First-principles data

Within r²SCAN + transition-state theory with r²SCAN vibrations, HfSi (Pnma) (stoichiometric crystal) (remark: this method missed its lab check on diffusion in compounds; a lower path may exist) is found to have an activation energy for net-transport (non-tracer) diffusion of Si along the c axis at 300 °C of 5.85 eV, a log10 of the mass-transport (non-tracer) diffusion coefficient of Si along the c axis in cm²/s at 100 °C of -78.9, a log10 of the mass-transport (non-tracer) diffusion coefficient of Si along the c axis in cm²/s at 300 °C of -51.4, a log10 of the mass-transport (non-tracer) diffusion coefficient of Si along the c axis in cm²/s at 400 °C of -43.7, a D0 of Si for net transport (not tracer), ∥ c of 1 cm²/s and an activation volume ΔV* of the net-transport diffusion coefficient of Si along c (not the tracer coefficient) of 1.49 atomic volumes.

Ca-doped anatase TiO₂ with 1 Ca on the Ti sublattice and 2 H at interstitial sites per 16 f.u. (lowest-energy config. found, stress σ = 0, s.g. C2) was studied in r²SCAN+rVV10 (remark: not checked against measurements), where its average bond length dav of Ti equals 1.941 Å, its shortest Ti–X bond (X = any bonded atom) equals 1.821 Å, its ECN of Ti equals 5.7, its maximum Ti displacement from the ideal position equals 0.14 Å, its average bond length dav of Ca equals 2.239 Å and its shortest Ca–X bond (X = any bonded atom) equals 2.214 Å.

the IrAl(110) (CsCl-type) / TaN(111) (rock-salt, 7 atomic layers, N-terminated) / IrAl(110) (CsCl-type) stack (bottom/middle/top, surface cell ratio 8:12:8, ε_max = 3.2%, in-plane rotation of close-packed rows between adjacent crystals 7° (lower interface), 7° (upper interface)) was studied in LAK + Landauer transport (remark: the same calculation in r2SCAN missed its lab check on sharp joins of pure metals; an idealized interface; a layer is distorted or partly rebuilt; a lower structure may exist), where its specific resistance equals 22.2 fΩ m², its ⟨R⟩, average electron reflection probability equals 85.6 % and its area-normalised Landauer conductance, G/A equals 0.03856 ×10¹⁵ S/m².

Within r2SCAN, Oᵢ-Hᵢ in β-gallium oxide (C2/m) (charge state +1, at the O site coordinated by 3 Ga at 1.84–1.94 Å) is found to have a Ga Bader charge (one atom, 2.6 Å from the defect center) of 1.92 e, an O Bader charge (one atom, 2.6 Å from the defect center) of -1.30 e, an O Bader charge (one atom, 2.8 Å from the defect center) of -1.31 e, a partial charge q from Bader analysis of one Ga atom 2.9 Å away from the defect center, the lower in signed value of 2 types there of 1.91 e, a Bader charge of one Ga atom 2.9 Å from the defect center (higher value of the 2 types at that distance) of 2.00 e and an O Bader charge (one atom, 3.3 Å from the defect center) of -1.31 e.